According to ωB97M-V with measured sublimation enthalpies, the reaction Ni(tmeda)Cl2(g) + H2O2(g) → Ni(s) + tmeda(g) + O2(g) + 2 HCl(g) (tmeda: tetramethylethylenediamine) (remark: this method missed its lab check) has a ΔH_r at 298 K of 2.53 eV.

According to ωB97M(2) with measured sublimation enthalpies and rev-vdW-DF2's formation energy of the solid, the reaction 5 Mo((CH3)3CN)2(N(CH3)2)2(g) + 3 SiH3CH3(g) → Mo5Si3(s) + 10 CH3C(CH2)CH3(g) + 3 CH3NCH2(g) + 17 HCN(g) + 28 H2(g) (remark: the same calculation in ωB97M-V missed its lab check) has a ΔH_r at 298 K of 29.05 eV.

According to ωB97M-V with measured sublimation enthalpies and rev-vdW-DF2's formation energy of the solid, the reaction 2 Ru(Me-amd)2(CO)2(g) + 3 SiH3CH3(g) → Ru2Si3(s) + 4 CH3NCCH2(g) + 3/2 C2H2(g) + 4 HCN(g) + 4 CO(g) + 27/2 H2(g) (Me-amd: N,N'-dimethylacetamidinate) (remark: this method missed its lab check) has a ΔH_r at 298 K of 15.80 eV.

At the ωB97M(2) with measured sublimation enthalpies and rev-vdW-DF2's formation energy of the solid level, the reaction Ti(N(CH3)2)2Cl2(g) + 6 SiHCl3(g) → TiSi2(s) + 3 SiCl4(g) + 2 CH3NCH2(g) + SiCl2(g) + H2(g) + 6 HCl(g) (remark: the same calculation in ωB97M-V missed its lab check) shows a ΔH_r at 298 K of 8.31 eV.

At the ωB97M-V with measured sublimation enthalpies and rev-vdW-DF2's formation energy of the solid level, the reaction Ni(EtCp)2(g) + SiCl4(g) + H2(g) → NiSi(s) + 2 cyclo[C(CHCH3)CHCHCHCH](g) + 4 HCl(g) (remark: this method missed its lab check) shows a ΔH_r at 298 K of 3.60 eV.

At the ωB97M-V with measured sublimation enthalpies and rev-vdW-DF2's formation energy of the solid level, the reaction Ni(dmap)2(g) + 5 AlH3(N(CH3)3)(g) → NiAl3(s) + 2 AlH2(dmap)(g) + 5 N(CH3)3(g) + 11/2 H2(g) (dmap: 1-dimethylamino-2-propoxide) (remark: this method missed its lab check) shows a ΔH_r at 298 K of -3.70 eV.

According to ωB97M(2) with measured sublimation enthalpies and rev-vdW-DF2's formation energy of the solid, the reaction Co(tmeda)Cl2(g) + 5/3 AlI3(g) → CoAl(s) + 2/3 AlCl3(g) + 1/2 C2H4(g) + 2 HCN(g) + 5/2 I2(g) + 3 CH4(g) (tmeda: tetramethylethylenediamine) (remark: the same calculation in ωB97M-V missed its lab check) has a ΔH_r at 298 K of 4.48 eV.

At the ωB97M(2) with measured sublimation enthalpies level, the reaction Ru(EtCp)(dmpd)(g) + 10 O3(g) → Ru(s) + 14 CO2(g) + 8 H2(g) + 2 H2O(g) (dmpd: 2,4-dimethylpentadienyl) (remark: the same calculation in ωB97M-V missed its lab check) shows a ΔH_r at 298 K of -80.40 eV.

At the CCSD(T) with measured sublimation enthalpies level, WBr5(g) + 5/2 CH3CH(CH3)OH(g) → W(s) + 5/2 CH3C(CH3)O(g) + 5 HBr(g) shows a ΔH_r at 298 K of 1.75 eV.

At the ωB97M(2) with measured sublimation enthalpies level, the reaction IrCp(CO)2(g) + 1/2 H2(g) → Ir(s) + CpH(g) + 2 CO(g) (remark: the same calculation in ωB97M-V missed its lab check) shows a ΔH_r at 298 K of 1.57 eV.

According to ωB97M(2) with measured sublimation enthalpies and rev-vdW-DF2's formation energy of the solid, the reaction MoO2Cl2(g) + Si2Cl6(g) + 6 H2(g) → MoSi2(s) + 8 HCl(g) + 2 H2O(g) (remark: the same calculation in ωB97M-V missed its lab check) has a ΔH_r at 298 K of 2.57 eV.

At the CCSD(T) with measured sublimation enthalpies and rev-vdW-DF2's formation energy of the solid level, the reaction Ni(CH2CHCH2)Cp(g) + 2 SiH4(g) → NiSi2(s) + CpH(g) + 3/2 C2H2(g) + 9/2 H2(g) shows a ΔH_r at 298 K of 1.27 eV.

According to ωB97M(2) with measured sublimation enthalpies, the reaction 1/2 [Cu(iPr-amd)]2(g) + 1/4 O2(g) → Cu(s) + CH3CH(CH3)NC(CH3)NC(CH3)CH3(g) + 1/2 H2O(g) (iPr-amd: N,N'-diisopropylacetamidinate) (remark: the same calculation in ωB97M-V missed its lab check) has a ΔH_r at 298 K of -0.37 eV.

According to CCSD(T) with measured sublimation enthalpies, the reaction Rh(C2H4)2(acac)(g) + 3/14 CH3OH(g) → Rh(s) + 5/7 Hacac(g) + 17/7 C2H4(g) + 3/14 HCHO(g) + 4/7 CO(g) (Hacac: acetylacetone (enol), acac: acetylacetonate) has a ΔH_r at 298 K of 0.64 eV.

According to ωB97M-V with measured sublimation enthalpies and rev-vdW-DF2's formation energy of the solid, the reaction Ru(acac)3(g) + 7 AlH3(N(CH3)3)(g) → RuAl6(s) + AlH2(acac)(g) + 7 N(CH3)3(g) + 2 CH3CHCH2(g) + 4 CO(g) + 21/2 H2(g) (acac: acetylacetonate) (remark: this method missed its lab check) has a ΔH_r at 298 K of 0.48 eV.

At the ωB97M-V with measured sublimation enthalpies and rev-vdW-DF2's formation energy of the solid level, the reaction 7 Al(CH3CH(CH2)CH3)3(g) + 2 Ni(CH2CHCH2)Cp(g) → Ni2Al3(s) + 2 Al(CH3CH(CH2)CH3)2(CH2CHCH2)(g) + 2 AlCp(g) + 17 CH3C(CH2)CH3(g) + 17/2 H2(g) (remark: this method missed its lab check) shows a ΔH_r at 298 K of 7.53 eV.

At the ωB97M-V with measured sublimation enthalpies and rev-vdW-DF2's formation energy of the solid level, the formation of Ti5Si3(s) + 3 SiH3CH3(g) + 15 SiH3Cl(g) + 2 CH4(g) from 5 Ti(CH3)Cl3(g) + 7 Si3H8(g) (remark: this method missed its lab check) shows a ΔH_r at 298 K of -9.36 eV.

At the CCSD(T) with measured sublimation enthalpies and rev-vdW-DF2's formation energy of the solid level, the reaction Sc(Me-amd)Cp2(g) + Al(N(CH3)2)3(g) → ScAl(s) + 15/2 C2H2(g) + 5 HCN(g) + 17/2 H2(g) (Me-amd: N,N'-dimethylacetamidinate) shows a ΔH_r at 298 K of 26.97 eV.

At the ωB97M(2) with measured sublimation enthalpies and rev-vdW-DF2's formation energy of the solid level, the reaction Sc(Me-amd)Cp2(g) + 15/8 SiH2Cl2(g) → ScSi(s) + 5/2 CpH(g) + 7/8 SiHCl3(g) + 3/2 HCN(g) + 17/8 H2(g) + 1/4 N2(g) + 9/8 HCl(g) (Me-amd: N,N'-dimethylacetamidinate) (remark: the same calculation in ωB97M-V missed its lab check) shows a ΔH_r at 298 K of 6.02 eV.

At the ωB97M-V with measured sublimation enthalpies level, the reaction Co(iPr-amd)2(g) + 24 N2O(g) → Co(s) + 12 CO2(g) + 4 HCN(g) + 15 H2(g) + 24 N2(g) (iPr-amd: N,N'-diisopropylacetamidinate) (remark: this method missed its lab check) shows a ΔH_r at 298 K of -62.58 eV.

According to CCSD(T) with measured sublimation enthalpies, the reaction Pt(MeCp)(CH3)3(g) + (CH3)3CNH2(g) → Pt(s) + CH3C(CH2)NH2(g) + 5 C2H4(g) has a ΔH_r at 298 K of 2.16 eV.

At the ωB97M(2) with measured sublimation enthalpies level, the reaction MoCp2Cl2(g) + 5/4 (CH3)2NNH2(g) → Mo(s) + 7/4 CpH(g) + 5/4 CH3NCH2(g) + 5/4 HCN(g) + 2 HCl(g) (remark: the same calculation in ωB97M-V missed its lab check) shows a ΔH_r at 298 K of 2.66 eV.

At the ωB97M-V with measured sublimation enthalpies and rev-vdW-DF2's formation energy of the solid level, the reaction Co(acac)3(g) + 1/3 Si3H8(g) → CoSi(s) + 9/2 C2H4(g) + 6 CO(g) + 17/6 H2(g) (acac: acetylacetonate) (remark: this method missed its lab check) shows a ΔH_r at 298 K of 6.20 eV.

According to CCSD(T) with measured sublimation enthalpies and rev-vdW-DF2's formation energy of the solid, the reaction PtF6(g) + 5/2 SiH2Cl2(g) → PtSi(s) + 3/2 SiF4(g) + 5 HCl(g) has a ΔH_r at 298 K of -17.43 eV.

At the ωB97M(2) with measured sublimation enthalpies and rev-vdW-DF2's formation energy of the solid level, the reaction Ti(C6H6)2(g) + 3/2 SiH3Cl(g) → TiSi(s) + 2 C6H6(g) + 1/2 SiHCl3(g) + 2 H2(g) (remark: the same calculation in ωB97M-V missed its lab check) shows a ΔH_r at 298 K of -1.84 eV.

At the ωB97M-V with measured sublimation enthalpies and rev-vdW-DF2's formation energy of the solid level, the reaction Cu(P(CH3)3)(acac)(g) + 7 AlH(CH3)2(g) → CuAl2(s) + Al(acac)(CH3)2(g) + 4 Al(CH3)3(g) + P(CH3)3(g) + 7/2 H2(g) (acac: acetylacetonate) (remark: this method missed its lab check) shows a ΔH_r at 298 K of -5.76 eV.

At the ωB97M-V with measured sublimation enthalpies and rev-vdW-DF2's formation energy of the solid level, the reaction 2 Ni(dmap)2(g) + 4 SiHCl3(g) → Ni2Si(s) + 4 CH3N(CH3)CH2C(CH3)O(g) + 3 SiCl4(g) + 4 H2(g) (dmap: 1-dimethylamino-2-propoxide) (remark: this method missed its lab check) shows a ΔH_r at 298 K of -0.32 eV.

At the CCSD(T) with measured sublimation enthalpies and rev-vdW-DF2's formation energy of the solid level, the reaction Ni(CH2CHCH2)2(g) + 3 Al(CH3)3(g) + 5/2 H2(g) → NiAl(s) + 2 Al(CH2CHCH2)(CH3)2(g) + 5 CH4(g) shows a ΔH_r at 298 K of -4.71 eV.

According to ωB97M(2) with measured sublimation enthalpies and rev-vdW-DF2's formation energy of the solid, the reaction CoCp(CO)2(g) + 5/2 SiH2I2(g) → CoSi2(s) + CpH(g) + 1/2 SiI2(g) + 2 CO(g) + 4 HI(g) (remark: the same calculation in ωB97M-V missed its lab check) has a ΔH_r at 298 K of 4.53 eV.